{"compound": "orthorhombic Mn3Zn11", "space_group": "Immm", "method": "DFT-r2SCAN", "density [g/cm³]": 7.14, "energy above competing phases [meV/atom]": 55, "cohesive energy [eV/atom]": 1.87, "states at Fermi level [per eV per atom]": 0.30}
{"compound": "Zr3N2", "space_group": "Immm", "method": "DFT-r2SCAN", "density [g/cm³]": 6.84, "cohesive energy [eV/atom]": 6.93, "states at Fermi level [per eV per atom]": 0.387}
{"compound": "rhombohedral Sc2O", "space_group": "R-3m", "method": "DFT-r2SCAN", "density [g/cm³]": 3.77, "cohesive energy [eV/atom]": 5.68, "states at Fermi level [per eV per atom]": 0.794}
{"compound": "L21 Co2ZrAl", "method": "DFT-r2SCAN", "density [g/cm³]": 6.98, "energy above competing phases [meV/atom]": -86, "cohesive energy [eV/atom]": 5.20, "states at Fermi level [per eV per atom]": 0.24}
{"compound": "triclinic Nd8BiCr7O24", "space_group": "P-1", "method": "r²SCAN+U", "density [g/cm³]": 7.20, "energy above competing phases [meV/atom]": 71}
{"compound": "monoclinic PrAsO3", "space_group": "P21/m", "method": "DFT-r2SCAN", "density [g/cm³]": 6.34, "energy above competing phases [meV/atom]": -38}
{"compound": "HfCoGa", "space_group": "P-62m", "method": "DFT-r2SCAN", "density [g/cm³]": 11.31, "energy above competing phases [meV/atom]": -6, "cohesive energy [eV/atom]": 5.18, "states at Fermi level [per eV per atom]": 0.58}
{"compound": "orthorhombic K2Pd3Te4", "space_group": "Fmmm", "method": "r²SCAN+rVV10", "density [g/cm³]": 5.75, "energy above competing phases [meV/atom]": 7, "cohesive energy [eV/atom]": 3.47}
{"compound": "triclinic Pd4Cu5Ge", "space_group": "P-1", "method": "DFT-r2SCAN", "density [g/cm³]": 10.29, "energy above competing phases [meV/atom]": 28, "cohesive energy [eV/atom]": 4.18, "states at Fermi level [per eV per atom]": 0.27}
{"compound": "Ti4MoTe4", "space_group": "I4/m", "system": "no spin", "method": "DFT-r2SCAN", "density [g/cm³]": 6.71, "cohesive energy [eV/atom]": 4.44, "states at Fermi level [per eV per atom]": 0.674}
{"compound": "orthorhombic Ba3Ti3O8", "space_group": "Cmmm", "method": "DFT-r2SCAN", "density [g/cm³]": 5.91, "energy above competing phases [meV/atom]": 18, "cohesive energy [eV/atom]": 6.31, "states at Fermi level [per eV per atom]": 0.22}
{"compound": "Th2S3-type Ti2O3", "space_group": "Pnma", "method": "r²SCAN+rVV10", "density [g/cm³]": 5.34, "energy above competing phases [meV/atom]": -42, "cohesive energy [eV/atom]": 6.92, "lab value": "Ti2O3 (R-3c): density = 4.53 g/cm³ (298 K), cohesive energy = 6.7 eV per atom (heat of atomization of crystalline solid)"}
{"compound": "Cu3Mo2O9", "space_group": "P-1", "method": "DFT-r2SCAN", "density [g/cm³]": 4.65, "energy above competing phases [meV/atom]": 2, "cohesive energy [eV/atom]": 4.99}
{"compound": "cubic LiMgPdSn", "space_group": "F-43m", "method": "DFT-r2SCAN", "density [g/cm³]": 6.32, "energy above competing phases [meV/atom]": -35, "cohesive energy [eV/atom]": 3.25, "states at Fermi level [per eV per atom]": 0.26}
{"compound": "orthorhombic BaCaNi3Ge2", "space_group": "Pmma", "method": "DFT-r2SCAN", "density [g/cm³]": 5.91, "energy above competing phases [meV/atom]": 44, "cohesive energy [eV/atom]": 4.13, "states at Fermi level [per eV per atom]": 0.53}
{"compound": "PbZr2O2", "space_group": "I4/mmm", "method": "DFT-r2SCAN", "density [g/cm³]": 8.59, "energy above competing phases [meV/atom]": 106, "cohesive energy [eV/atom]": 6.24, "states at Fermi level [per eV per atom]": 0.48}